LaAg3Si2 (space group P6/mmm), on the lattice of LaRu3Si2 / DFT-PBEsol (remark: doubtful) / N(E) within ~0.2 eV of EF: 0.276 states/eV per atom
BaPd5 (space group P6/mmm), +4.5% shear strain between [11-20] and [1-100] / DFT (LDA) / N(E) within ~0.2 eV of EF: 0.887 states/eV per atom / strain energy: 4.654 meV per atom / shear stress τ: 1.859 GPa
Ti3Co3GeSi2 (space group P-62m), at 3 GPa / DFT-PBEsol / N(E) within ~0.2 eV of EF: 0.733 states/eV per atom
WReS4 (space group P-6m2) / LDA (VWN) / N(E) within ~0.2 eV of EF: 0.622 states/eV per atom / highest spin moment of any atom: 0.000 Bohr magnetons
TaSi2 (space group I4/mmm) / DFT (r2SCAN) / N(E) within ~0.2 eV of EF: 0.263 states/eV per atom / average electron speed at the Fermi level: 8.005 10⁵ m/s
Hf2CN (space group R-3m), +2% uniaxial strain along [0001] / vdW-DF-cx / N(E) within ~0.2 eV of EF: 0.226 states/eV per atom / average electron speed at the Fermi level: 9.140 10⁵ m/s
Zr3CN (space group R3c), +2% biaxial strain in the (10-10) plane, other dimensions held / DFT (LDA) / N(E) within ~0.2 eV of EF: 0.756 states/eV per atom / strain energy: 16.42 meV per atom / half-trace of the in-plane stress tensor (compression negative): 8.799 GPa
CdSiSe2 (space group P-6m2), -3% uniaxial strain along [0001], other dimensions held / rev-vdW-DF2 (remark: doubtful) / N(E) within ~0.2 eV of EF: 0.261 states/eV per atom / strain energy: 6.845 meV per atom
TiPtZn2 (space group Fm-3m) / DFT-PBE (remark: doubtful) / N(E) within ~0.2 eV of EF: 0.653 states/eV per atom
SiPdGe (space group P4/nmm) / rSCAN / N(E) within ~0.2 eV of EF: 0.557 states/eV per atom
K2PbClF6 (space group Fm-3m) / LAK / N(E) within ~0.2 eV of EF: 0.881 states/eV per atom
MgGeSb2 (space group R-3m) / DFT (r2SCAN) / N(E) within ~0.2 eV of EF: 0.538 states/eV per atom / average electron speed at the Fermi level: 7.565 10⁵ m/s
Mn2CoAu (space group P4/mmm), +5.4% shear strain between [110] and [001] / DFT-PBEsol (remark: not the ground state) / N(E) within ~0.2 eV of EF: 0.527 states/eV per atom / average electron speed at the Fermi level: 4.405 10⁵ m/s / electron spin polarization in an energy window around EF: -15.38 % / highest spin moment of any atom: 3.365 Bohr magnetons / strain energy: 13.78 meV per atom / shear stress τ: 6.003 GPa
NbTaN2 (space group P-3m1) / DFT (r2SCAN) / N(E) within ~0.2 eV of EF: 0.246 states/eV per atom / average electron speed at the Fermi level: 4.823 10⁵ m/s
Cu2NiSn (space group Fm-3m) / rSCAN / N(E) within ~0.2 eV of EF: 0.399 states/eV per atom / average electron speed at the Fermi level: 8.001 10⁵ m/s
PbSi3C2Ge2 (space group P3m1) / vdW-DF-cx / N(E) within ~0.2 eV of EF: 0.160 states/eV per atom